Simulation summary

According to r²SCAN + SOC, hole carriers in TCP (Ca$_3$(PO$_4$)$_2$) in R$\bar{3}$m has a thermoelectric power (TEP) at 300 K with doping of 1e+18 per cubic centimetre of 736 μV/K, a thermoelectric power (TEP) at 300 K with doping of 1e+19 per cubic centimetre of 538 μV/K, a thermoelectric power (TEP) at 300 K with doping of 1e+20 per cubic centimetre of 342 μV/K and a thermoelectric power (TEP) at 300 K with doping of 1e+21 per cubic centimetre of 161 μV/K. At the r²SCAN + SOC level, n-type carriers in barium thiocyanate (Ba(SCN)$_2$) in C2/c shows a thermoelectric power (TEP) at 300 K with doping of 1e+18 per cubic centimetre of -700 μV/K, a thermoelectric power (TEP) at 300 K with doping of 1e+19 per cubic centimetre of -502 μV/K, a thermoelectric power (TEP) at 300 K with doping of 1e+20 per cubic centimetre of -308 μV/K and a thermoelectric power (TEP) at 300 K with doping of 1e+21 per cubic centimetre of -126 μV/K. According to r²SCAN + SOC, n-type carriers in La$_2$ZrS$_5$ in Pnma has a thermoelectric power (TEP) at 300 K with doping of 1e+18 per cubic centimetre of -470 μV/K, a thermoelectric power (TEP) at 300 K with doping of 1e+19 per cubic centimetre of -276 μV/K, a thermoelectric power (TEP) at 300 K with doping of 1e+20 per cubic centimetre of -110 μV/K and a thermoelectric power (TEP) at 300 K with doping of 1e+21 per cubic centimetre of -28 μV/K. At the HSE06 + SOC level, holes in Ba3Bi2TeO9 in P-3c1 shows a thermoelectric power (TEP) at 300 K with doping of 1e+18 per cubic centimetre of 641 μV/K, a thermoelectric power (TEP) at 300 K with doping of 1e+19 per cubic centimetre of 442 μV/K, a thermoelectric power (TEP) at 300 K with doping of 1e+20 per cubic centimetre of 244 μV/K and a thermoelectric power (TEP) at 300 K with doping of 1e+21 per cubic centimetre of 51 μV/K. According to HSE06 + SOC, n-type carriers in Sn$_2$Nb$_2$O$_7$ in C2/m has a thermoelectric power (TEP) at 300 K with doping of 1e+18 per cubic centimetre of -595 μV/K, a thermoelectric power (TEP) at 300 K with doping of 1e+19 per cubic centimetre of -398 μV/K, a thermoelectric power (TEP) at 300 K with doping of 1e+20 per cubic centimetre of -214 μV/K and a thermoelectric power (TEP) at 300 K with doping of 1e+21 per cubic centimetre of -93 μV/K. According to HSE06 + SOC, n-type carriers in CuInZrSe$_3$ in Cmcm has a thermoelectric power (TEP) at 300 K with doping of 1e+18 per cubic centimetre of -576 μV/K, a thermoelectric power (TEP) at 300 K with doping of 1e+19 per cubic centimetre of -382 μV/K, a thermoelectric power (TEP) at 300 K with doping of 1e+20 per cubic centimetre of -207 μV/K and a thermoelectric power (TEP) at 300 K with doping of 1e+21 per cubic centimetre of -42 μV/K. According to r²SCAN + SOC, hole carriers in ZnBeO$_2$ in I$\bar{4}$2d has a thermoelectric power (TEP) at 300 K with doping of 1e+18 per cubic centimetre of 639 μV/K, a thermoelectric power (TEP) at 300 K with doping of 1e+19 per cubic centimetre of 443 μV/K, a thermoelectric power (TEP) at 300 K with doping of 1e+20 per cubic centimetre of 266 μV/K and a thermoelectric power (TEP) at 300 K with doping of 1e+21 per cubic centimetre of 141 μV/K. At the HSE06 + SOC level, holes in Na2Sb2(C2O4)F6 in C2/c shows a thermoelectric power (TEP) at 300 K with doping of 1e+18 per cubic centimetre of 666 μV/K, a thermoelectric power (TEP) at 300 K with doping of 1e+19 per cubic centimetre of 468 μV/K, a thermoelectric power (TEP) at 300 K with doping of 1e+20 per cubic centimetre of 270 μV/K and a thermoelectric power (TEP) at 300 K with doping of 1e+21 per cubic centimetre of 88 μV/K. At the r²SCAN + SOC level, electrons in Ba2CaSi4B2O14 in I-42m shows a thermoelectric power (TEP) at 300 K with doping of 1e+18 per cubic centimetre of -416 μV/K, a thermoelectric power (TEP) at 300 K with doping of 1e+19 per cubic centimetre of -224 μV/K and a thermoelectric power (TEP) at 300 K with doping of 1e+20 per cubic centimetre of -75 μV/K. At the HSE06 + SOC level, hole carriers in TiSnO$_4$ in Cm shows a thermoelectric power (TEP) at 300 K with doping of 1e+18 per cubic centimetre of 555 μV/K, a thermoelectric power (TEP) at 300 K with doping of 1e+19 per cubic centimetre of 358 μV/K, a thermoelectric power (TEP) at 300 K with doping of 1e+20 per cubic centimetre of 172 μV/K and a thermoelectric power (TEP) at 300 K with doping of 1e+21 per cubic centimetre of 51 μV/K. According to HSE06 + SOC, hole carriers in MgInAlS$_4$ in I$\bar{4}$ has a thermoelectric power (TEP) at 300 K with doping of 1e+18 per cubic centimetre of 734 μV/K, a thermoelectric power (TEP) at 300 K with doping of 1e+19 per cubic centimetre of 536 μV/K, a thermoelectric power (TEP) at 300 K with doping of 1e+20 per cubic centimetre of 340 μV/K and a thermoelectric power (TEP) at 300 K with doping of 1e+21 per cubic centimetre of 159 μV/K. According to HSE06 + SOC, holes in Sn(AsO4)F in Pnma has a thermoelectric power (TEP) at 300 K with doping of 1e+18 per cubic centimetre of 654 μV/K, a thermoelectric power (TEP) at 300 K with doping of 1e+19 per cubic centimetre of 457 μV/K, a thermoelectric power (TEP) at 300 K with doping of 1e+20 per cubic centimetre of 268 μV/K and a thermoelectric power (TEP) at 300 K with doping of 1e+21 per cubic centimetre of 119 μV/K.